First-principles data

tetragonal Ir₄Rh (space group I4/m, tetragonal)
functional: DFT (r2SCAN)
C_abs/V of a small sphere in water (400–700 nm): 6.7 μm²/μm³
C_abs/V of a small sphere in water (700–1350 nm): 1.8 μm²/μm³

cubic Fe₂La₂O₇ (space group Fd3̄m, cubic)
functional: r2SCAN+U
C_abs/V of a small sphere in water (400–700 nm): 12 μm²/μm³
C_abs/V of a small sphere in water (700–1350 nm): 14 μm²/μm³

monoclinic WTa₂S₆ (space group C2/m, monoclinic)
functional: r2SCAN+rVV10
C_abs/V of a small sphere in water (400–700 nm): 15 μm²/μm³
C_abs/V of a small sphere in water (700–1350 nm): 5.0 μm²/μm³

Nb6AuAl (space group Pm-3)
functional: DFT (r2SCAN)
C_abs/V of a small sphere in water (400–700 nm): 11 μm²/μm³
C_abs/V of a small sphere in water (700–1350 nm): 3.3 μm²/μm³